Compound	Space group	Case	Functional	Remark	Result
LaBi₃	Pm3̄m	-	PBE+D3	-	density of states within about 0.2 eV of the Fermi level 0.559 states/eV per atom
BaAg₂Pb	R3̄m	-3% uniaxial strain along [0001], other dimensions held	PBEsol	-	mean distance to the nearest neighbour 2.998 Å; shortest distance from Ba to its first shell of neighbours 3.281 Å; longest distance from Ba to its first shell of neighbours 3.895 Å
LiAgCuS2	C2/m	on the lattice of LiAgCuSe2	LDA	-	density of states within about 0.2 eV of the Fermi level 0.337 states/eV per atom
chalcopyrite magnesium silicon arsenide	I4̄2d	-	PBEsol	without LO-TO splitting	top optical phonon 389 cm⁻¹
dhcp aluminium	P6₃/mmc	-	PBEsol	doubtful	mean Fermi velocity 13.02 10⁵ m/s
SnPtS₄	Imma	-	HSE06@PBE	-	calculated smallest direct gap 1.814 eV
ordered Mg₀.₅Zn₀.₅O	R3̄m	+1.5% biaxial strain in the (0001) plane, other dimensions held	PBE	-	mean distance to the nearest neighbour 2.158 Å; shortest distance from Mg to its first shell of neighbours 2.147 Å; longest distance from Mg to its first shell of neighbours 2.147 Å
δ-WN	P-6m2	+0.75% uniaxial strain along [11-20]	PBE	without LO-TO splitting	top optical phonon 461 cm⁻¹
Sn₄ZrSe₉Te	P3m1	-	PBE+rVV10L	doubtful: it includes the strain energy of another functional's geometry	energy of formation -0.51 eV per atom
Ru₃SiGe₄	P3m1	-2.25% biaxial strain in the (0001) plane	r2SCAN	-	lattice constant a 3.810 Å; lattice constant c 10.98 Å; density 7.480 g/cm³; mean distance to the nearest neighbour 2.407 Å; shortest distance from Si to its first shell of neighbours 2.363 Å; longest distance from Si to its first shell of neighbours 2.570 Å
GaAlO₃	R3c	-3% biaxial strain in the (0001) plane, other dimensions held	PBE+D3	-	mean electron mass 0.36 electron masses
Zr2TiN3	P-3m1	-1.5% biaxial strain in the (0001) plane, other dimensions held	PBE	-	density of states within about 0.2 eV of the Fermi level 0.331 states/eV per atom